Ta(NMe2)5 adsorbed on bare Co(0001), coverage 0.68 × 10¹⁴ cm⁻², molecular state by r²SCAN+rVV10 => net Bader charge of the adsorbate 0.07 e, ΔΦ -1.22 eV, absolute value of the Hirshfeld magnetic moment on the adsorbate 0.04 μ_B
oxidative attack of HOCl on the Ge–Si bond of the GeH2(SiH3)–SiH3 cluster model of SiGe in water, one-step oxidation pathway at c_etchant = 1 M, model with 3 additional explicit H₂O by ωB97M-V/SMD//B3LYP-D4 (remark: this method missed its lab check) => electronic energy change on forming the reactant complex from the isolated reactants -21.0 kJ/mol, electronic energy of the transition state relative to the separated reactants (Ge-O forms, Si-O forms, Ge-Si breaks, O-Cl breaks and H transfer) 48.3 kJ/mol, electronic energy of the post-reaction complex with respect to the separated reactants -394.1 kJ/mol
one Br-for-Si substitution 4.4 Å deep in C54-type TiSi2(111) with Si termination, axis convention a < b < c by rev-vdW-DF2 (remark: this method missed its lab check on pure metals; the clean surface is partly reconstructed) => energy to replace one silicon atom with bromine, referred to gaseous HBr less half a molecule of H2 and to solid silicon 2.03 eV
gaseous SiH3I, name: iodosilane by binary-encounter-Bethe (BEB) theory on Hartree-Fock orbitals with an ωB97M-V threshold (remark: not checked against measurements) => total electron-impact ionization cross section at the peak 9.89 Å², peak position of the electron-impact ionization cross section 56 eV
amorphous carbon-doped silicon oxide (SiCOH) with a methyl/Si molar ratio of one third (represented by Si30C10O55H30), reaction Si-O + NH3 → Si-NH2 + H-O of one molecule with one Si-O bond, attack at the Si of one SiO4 unit, 1.61 Å bond taken as typical, leaving O shared by 2 Si with a bridging angle of 132° by r²SCAN on r²SCAN+rVV10 geometries (remark: barely checked against measurements; the glass is a bond-switching model; probably about 0.2 eV too low, to judge by coupled cluster on molecules) => ΔE‡ (relative to the separated gas molecule and glass) 1.86 eV, activation energy relative to the molecule's lowest-energy state next to the bond 2.03 eV
InGaZnO4 in a low-density amorphous state at 5.53 g/cm³, O atom (bonded to 1 In, 1 Ga and 2 Zn; 2.80 Å from the defect) at an O vacancy holding one H (charge +1; as H on metal; the missing O was bonded to 1 Ga and 3 Zn; nearest metals Ga at 1.9 Å, Zn at 2.1 Å, Zn at 2.7 Å, Zn at 3.3 Å and Zn at 3.4 Å) by LAK on r²SCAN geometries (remark: such values missed their lab check; a learned potential made the glass) => ¹⁷O quadrupolar coupling constant C_Q 1.53 MHz
amorphous phase of In-Ga-Zn-O with 1:1:4 cation stoichiometry, O atom (bonded to 1 In and 3 Zn; 3.06 Å from the defect) at an O vacancy holding one H (charge +1; as H on metal; the missing O was bonded to 4 Zn; nearest metals Zn at 2.0 Å, Zn at 2.0 Å, Zn at 2.0 Å, Zn at 3.0 Å and Zn at 3.4 Å) by r²SCAN (remark: such values missed their lab check; a learned potential made the glass) => ¹⁷O quadrupolar coupling constant C_Q 4.54 MHz, electric field gradient asymmetry parameter 0.56
dried amorphous SiO2, with strained, exposed Si and 1.4 free OH per nm², MoCl5 adsorbed on a full inhibitor layer of (dimethylamino)trimethylsilane (bound by SiMe3(NMe2) → SiC3H9* + C2H6N*; 0.7 per nm²), 1.45 nm² cell by rev-vdW-DF2//r²SCAN+rVV10 (remark: not checked against measurements; one patch of a glass that a learned potential made; the slab has a lower form) => adsorption energy for molecular (undissociated) adsorption, negative if favourable -0.83 eV
the aqueous cleavage of the Ge-Si bond of GeH(GeH3)2-SiH3 (a cluster model of SiGe) by water, 3 further explicit waters, in pure water, direct path with no adduct by LC-ωPBE-D3(BJ)/SMD//B3LYP-D4 (remark: this method missed its lab check) => G_rel of the reactant complex (RC) at 25 °C, with the infinitely separated reactants set to zero 18.7 kJ/mol, free energy of TS1 (forming Ge-O, breaking Ge-Si) relative to isolated reactants at 25 °C 215.9 kJ/mol, Gibbs free energy change from the separated reactants to the bond-cleaved intermediate bearing a new group on the central atom at 25 °C 195.0 kJ/mol, free energy of the product complex with respect to the isolated reactants at 25 °C 35.1 kJ/mol
gas-phase ion-pair formation e⁻ + SnMe3Br → SnMe2Br⁺ + CH3⁻ + e⁻ by r²SCAN-D4//ωB97X-D3(BJ) (remark: not checked against measurements) => thermodynamic threshold energy at 0 K 9.73 eV
c-silicon, substitutional Pd, M_tot = 0 μ_B at q = 0, M_tot = 1 μ_B at q = -1 by HSE06 + one-dimensional multiphonon theory (remark: the spin is unsure; the carrier changes its orbital on the way; from an extrapolated curve; such values missed their lab check badly, and real capture can be far faster) => electron-capture cross section of the 0 charge state at 300 K, direct multiphonon process 4.7e-17 cm², electron-capture cross section of the 0 charge state at 150 K, direct multiphonon process 4.5e-17 cm², electron-capture cross section of the 0 charge state at 450 K, direct multiphonon process 4.2e-17 cm², electron capture coefficient C_n at 300 K by direct multiphonon capture, initial charge state 0 9.7e-10 cm³/s, thermal activation energy of σ_n near 300 K, electron capture at q = 0 0.00 eV
wurtzite zinc(II) oxide, complex formed by substitutional Cu on the Zn site and a Zn vacancy, energetically preferred configuration in each charge state by HSE06 (remark: not checked against measurements) => lowest principal value of the elastic dipole tensor for q = -2, E_F = E_VBM (positive = expansive) -0.1 eV, intermediate principal component of the defect elastic dipole in charge state -2, Fermi energy at the valence-band maximum, positive for a defect that expands the host 2.2 eV, maximum principal elastic dipole, charge -2, E_F − E_VBM = 0 (positive for expansion) 2.8 eV